formula; system; functional; remark; result
hydroxylated α-Al2O3(1-102) surface with 4.1 terminal and 4.1 bridging OH groups per nm²; -; PBEsol ΔSCF on r²SCAN+rVV10 geometries; its calibration, in a metal, may not carry over; Al 2p3/2 core-level binding energy of an interior atom about 6 Å below the surface (relative to vacuum, calibrated against one experimental peak) 78.68 eV
bare RuAl(110); "surface Al atom (bonded to 6 Ru and 3 Al, and to F of the adsorbate; level with the adsorbate-free surface's top heavy atom) beside reacted HF (split into F (on Al and Ru) and H (on Ru)), coverage 1.00 per nm²"; PBEsol ΔSCF on r²SCAN+rVV10 geometries; "its lab check passed, but had no case like this; its calibration, in a metal, may not carry over; other products may be lower"; Al 2p3/2 binding energy (referenced to the Fermi level, calibrated to one measured line) 72.60 eV
clean NiAl(110); "surface Al atom (bonded to 6 Ni and 3 Al, and to Cl of the adsorbate; 0.2 Å above the adsorbate-free surface's top heavy atom; one of 4 alike) beside reacted SnCl4 (split into Cl3Sn (on Al and Ni) and Cl (on Al and Ni)), areal coverage of 1.08 per square nanometer"; PBEsol ΔSCF on r²SCAN+rVV10 geometries; "its lab check passed, but had no case like this; its calibration, in a metal, may not carry over; other products may be lower"; Al 2p3/2 binding energy (referenced to the Fermi level, calibrated to one measured line) 72.83 eV
clean AlN(10-10); "surface Al atom (bonded to 3 N, and to C of the adsorbate; level with the adsorbate-free surface's top heavy atom) beside reacted AlMe3 (split into C2H6Al (on Al and N) and CH3 (on Al)), areal coverage of 1.08 per square nanometer"; PBEsol ΔSCF on r²SCAN+rVV10 geometries; "its lab check passed, but had no case like this; its calibration, in a metal, may not carry over; other products may be lower"; Al 2p3/2 core-level binding energy (CLBE, from the surface's pre-adsorption vacuum level, aligned to one measured peak) 78.21 eV